DFT results

A Ga atom (bonded to 4 O; 3.97 Å from the defect) at interstitial H (charge +1; as a hydroxyl; nearest metals In at 2.7 Å, Ga at 2.9 Å, In at 2.9 Å, Ga at 3.2 Å and Ga at 3.3 Å) in amorphous oxide with a metal composition of In:Ga:Zn = 1:2:1 was studied in LAK on r2SCAN geometries (remark: such values missed their lab check; a learned potential made the glass; includes a lasting rearrangement of the glass; the sign means little, as η is near 1), where its quadrupole interaction constant C_Q of the ⁷¹Ga nucleus equals 17.6 MHz. Within r2SCAN, a Ga atom (bonded to 4 O; 3.86 Å from the defect) at an O vacancy (charge 0; the missing O was bonded to 1 In, 1 Ga and 1 Zn; nearest metals Zn at 2.2 Å, In at 2.2 Å, Ga at 2.6 Å, Zn at 3.2 Å and Zn at 3.3 Å) in InGaZnO$_{4}$ in a low-density amorphous state at 5.53 g/cm³ (remark: such values missed their lab check; a learned potential made the glass; it may ionize in a larger cell) is found to have a quadrupole interaction constant C_Q of the ⁷¹Ga nucleus of 19.4 MHz and an electric field gradient asymmetry parameter of 0.32. Within r2SCAN with semicore states, a Ga atom (bonded to 6 O at 1.90 to 2.12 Å) in amorphous oxide with a metal composition of In:Ga:Zn = 2:3:1 (melt-quench model no. 2, without defects) (remark: such values missed their lab check; a learned potential made the glass) is found to have a quadrupole interaction constant C_Q of the ⁷¹Ga nucleus of 10.7 MHz. Within LAK on r2SCAN geometries, a Ga atom (bonded to 4 O at 1.84 to 1.89 Å) in amorphous oxide with a metal composition of In:Ga:Zn = 3:1:1 (melt-quench model no. 3, without defects) (remark: such values missed their lab check; a learned potential made the glass) is found to have a quadrupole interaction constant C_Q of the ⁷¹Ga nucleus of 14.1 MHz. A Ga atom (bonded to 4 O; to 5 O without the defect; 2.44 Å from the defect) at an O vacancy (charge +2; the missing O was bonded to 3 Ga; nearest metals Ga at 1.8 Å, Ga at 2.2 Å, Ga at 2.4 Å, Ga at 2.4 Å and Ga at 3.2 Å) in a-Ga$_{2}$O$_{3}$ was studied in HSE06 on r2SCAN geometries (remark: such values missed their lab check; a learned potential made the glass; includes a lasting rearrangement of the glass), where its quadrupole interaction constant C_Q of the ⁷¹Ga nucleus equals 14.5 MHz. Within LAK on r2SCAN geometries, a Ga atom (bonded to 4 O; 2.17 Å from the defect) at an O vacancy holding one H (charge +1; as H on metal; the missing O was bonded to 1 In and 2 Ga; nearest metals Ga at 1.8 Å, Ga at 2.2 Å, In at 2.3 Å, In at 3.2 Å and Ga at 3.2 Å) in amorphous oxide of In and Ga in the atomic ratio 3:1 (remark: such values missed their lab check; a learned potential made the glass) is found to have a quadrupole interaction constant C_Q of the ⁷¹Ga nucleus of 41.0 MHz. A Ga atom (bonded to 4 O; 3.08 Å from the defect) at interstitial H (charge -1; as H on metal; nearest metals Zn at 1.7 Å, Ga at 1.7 Å, Ga at 3.1 Å, Ga at 3.4 Å and Zn at 3.5 Å) in amorphous oxide with a metal composition of In:Ga:Zn = 2:2:1 was studied in LAK on r2SCAN geometries (remark: such values missed their lab check; a learned potential made the glass; usually not the lowest form at this charge), where its quadrupole interaction constant C_Q of the ⁷¹Ga nucleus equals 13.0 MHz. A Ga atom (bonded to 4 O; 2.81 Å from the defect) at an O vacancy (charge +2; the missing O was bonded to 1 In and 2 Ga; nearest metals Ga at 2.3 Å, Ga at 2.3 Å, Ga at 2.6 Å, Ga at 2.8 Å and In at 3.1 Å) in amorphous oxide of In and Ga in the atomic ratio 1:1 was studied in r2SCAN (remark: such values missed their lab check; a learned potential made the glass; the sign means little, as η is near 1), where its quadrupole interaction constant C_Q of the ⁷¹Ga nucleus equals -10.4 MHz and its electric field gradient asymmetry parameter equals 0.96. Within r2SCAN, a Ga atom (bonded to 3 O; to 4 O without the defect; 2.42 Å from the defect) at an O vacancy holding one H (charge +1; as H on metal; the missing O was bonded to 2 Ga and 1 Zn; nearest metals Ga at 1.9 Å, Zn at 1.9 Å, Ga at 2.4 Å, Ga at 3.7 Å and Zn at 3.9 Å) in amorphous In-Ga-Zn oxide (In:Ga:Zn = 1:3:2) (remark: such values missed their lab check; a learned potential made the glass) is found to have a quadrupole interaction constant C_Q of the ⁷¹Ga nucleus of 59.9 MHz and an electric field gradient asymmetry parameter of 0.42. A Ga atom (bonded to 4 O at 1.81 to 1.88 Å) (the higher in coupling of 2 such) in amorphous oxide with a metal composition of In:Ga:Zn = 3:1:2 (melt-quench model no. 7, without defects) was studied in LAK on r2SCAN geometries (remark: such values missed their lab check; a learned potential made the glass), where its quadrupole interaction constant C_Q of the ⁷¹Ga nucleus equals 13.3 MHz. Within LAK on r2SCAN geometries, a Ga atom (bonded to 3 O and 1 H; to 4 O without the defect; 1.73 Å from the defect) at an O vacancy holding one H (charge +1; as H on metal; the missing O was bonded to 3 Ga; nearest metals Ga at 1.7 Å, Ga at 2.0 Å, Ga at 2.7 Å, Zn at 3.2 Å and Zn at 3.2 Å) in amorphous oxide of Ga and Zn in the atomic ratio 1:1 (remark: such values missed their lab check; a learned potential made the glass) is found to have a quadrupole interaction constant C_Q of the ⁷¹Ga nucleus of 24.8 MHz. Within LAK on r2SCAN geometries, a Ga atom (with a share of the trapped electrons; neighbours O at 1.93, 1.95, 2.05 and 2.12 Å; nearest metal Zn at 2.66 Å; 1.61 Å from the defect) at an O vacancy (charge 0; the missing O was bonded to 1 Ga and 2 Zn; nearest metals Ga at 1.6 Å, Zn at 1.7 Å, Zn at 1.7 Å, Zn at 3.0 Å and Zn at 3.2 Å) in amorphous oxide with a metal composition of In:Ga:Zn = 5:1:3 (remark: such values missed their lab check; a learned potential made the glass) is found to have a quadrupole interaction constant C_Q of the ⁷¹Ga nucleus of -14.0 MHz and an electric field gradient asymmetry parameter of 0.27.